Simulation summary

Sc3CoPt2 (P4/mmm)
functional: HSE06 hybrid DFT
average volume per atom: 17.3 Å³ per atom

MgSc2SiN4 (I-42m), on the lattice of MgGa2SiN4
functional: DFT (PBEsol)
wavenumber of the lowest-lying optical phonon at the Brillouin zone centre (negative if imaginary): 236.7 1/cm
direction-averaged optical dielectric constant: 5.913
isotropically averaged refractive index n(λ → ∞): 2.432
optical anisotropy Δn (ne − no): 0.047

BaSrAuSb (F-43m, cubic)
functional: DFT (PBEsol)
remark: doubtful
static k value: 34.6

GaB2NSb2 (P3m1, trigonal)
functional: PBEsol+D4+SOC
theoretical electronic band gap: 0.00 eV

RuO2 (P42/mnm), -1.5% biaxial strain in the (110) plane
functional: SevenNet-l3i5 (machine-learned potential)
wavenumber of the lowest-lying optical phonon at the Brillouin zone centre (negative if imaginary): 83.88 1/cm

L12 Pt3In (Pm-3m), +0.8% biaxial strain in the (111) plane
functional: HSE06 hybrid DFT
wavenumber of the lowest-lying optical phonon at the Brillouin zone centre (negative if imaginary): 100.7 1/cm

NbZr3C2N2 (Cmmm), on the lattice of HfZr3C2N2
functional: HSE06 hybrid DFT
theoretical electronic band gap: 0.00 eV

Al4TiSnO10 (Amm2, orthorhombic)
functional: PBE0-1/3
theoretical min. direct gap: 6.901 eV
polycrystalline shear modulus in the Voigt-Reuss-Hill approximation: 98.31 GPa
Young's modulus (Voigt–Reuss–Hill average): 254.0 GPa
ν_VRH: 0.292
aggregate compressional wave velocity VP: 8.775 km/s
polycrystalline transverse sound velocity: 4.759 km/s